DFT results

r²SCAN run on AsLaO3 (space group P2_1/c) finished: highest lattice vibrational frequency = 801 cm^-1, zone-center wavenumber ν_LO of the highest longitudinal mode = 801 cm^-1, average phonon frequency = 315 cm^-1, Debye temperature θ_D from the average phonon frequency = 604 K, largest frequency gap in the phonon band structure = 95 cm^-1, zero-point energy (ZPE) = 58.5 meV per atom
r2SCAN+U run on B2CrF8 (space group C2/c), at 300 K finished: κ_L along a in a single 100 nm grain = 0.89 W m-1 K-1, b-axis κ_ph within one 100 nm crystallite = 0.56 W m-1 K-1, κ_L along c in a single 100 nm grain = 0.93 W m-1 K-1
r2SCAN and r2SCAN+rVV10 run on S3SeSi2 (space group Cm) finished: highest polar LO phonon frequency = 606 cm^-1
r2SCAN+rVV10 and r2SCAN run on HSO3F (fluorosulphuric acid) (space group P2_12_12_1) finished: band center of the strongest IR absorption = 2946 cm^-1, intensity of the strongest infrared line = 2974 km/mol, IR intensity summed over all modes = 5446 km/mol, highest polar LO phonon frequency = 3104 cm^-1
PBEsol+U run on EuN7Si4Yb (space group P6_3mc) (remark: has imaginary modes) finished: electronic dielectric constant = 5.52, refractive index n = 2.35, Δn = 0.004, electronic zero-frequency reflectivity R(0) = 0.162, electronic part of the polarisability (α_el) = 21.6 Å³ per formula unit, highest polar LO phonon frequency = 1038 cm^-1
HSE06 + SOC run on cubic CsSnCl3 (space group Pm-3m) finished: intrinsic charge-carrier density (n_i, 600 K) = 1.7e+15 cm^-3, intrinsic charge-carrier density (n_i, 900 K) = 5e+16 cm^-3
r²SCAN run on LuWO4Cl (space group P-1), at 300 K finished: cubic force at classical thermal amplitudes (% of harmonic) = 14, four-phonon percentage of the total scattering rate of heat-carrying phonons = 12, coherence contribution to lattice thermal conductivity in percent = 9
r²SCAN run on AlB2Li3O6 (space group P-1), at 300 K finished: lattice contribution to the thermal conductivity = 5.3 W m-1 K-1, phonon thermal conductivity of the isotopically pure crystal = 5.4 W m-1 K-1, lattice thermal conductivity κ_L for 100 nm grains = 3.9 W m-1 K-1, thermal diffusivity α (lattice only) = 2.0 mm²/s, ρc_v = 2.65 MJ/(m³ K), heat-capacity-weighted relative anharmonic linewidth (% of phonon frequency) = 2.6
r²SCAN run on K4Na2O6Te (space group P2_1/c) finished: Fröhlich α (electrons) = 3.04, electron polaron binding energy = 139 meV, polaron-renormalized electron effective mass = 0.87 m0, averaged LO-phonon energy E_LO = 44 meV
r²SCAN run on Na2PdSe2 (space group Cmc2_1), at 300 K finished: phonon frequency below which 50% of the heat is carried = 50 cm^-1, phonon frequency below which 90% of the heat is carried = 106 cm^-1
r2SCAN+rVV10 run on CsGdSe3Zn (space group Cmcm), at 600 K finished: phonon frequency below which 50% of the heat is carried = 38 cm^-1, phonon frequency below which 90% of the heat is carried = 104 cm^-1
r²SCAN run on half-Heusler BiCoZr finished: pressure dependence ∂ν_i/∂P of the highest-frequency vibration = 3.3 cm-1/GPa, Grüneisen constant of the highest-frequency vibration = 1.99, γ_min for phonon modes with ω ≥ 50 cm-1 = 1.71, bulk modulus (K) = 131 GPa